Calculated properties

- MgB13H11(0 0 1) surface (space group C2/m): r2SCAN surface energy 0.52 J/m²
- Sr3BiO5 (space group P4/mmm): r2SCAN calculated least direct gap 0.37 eV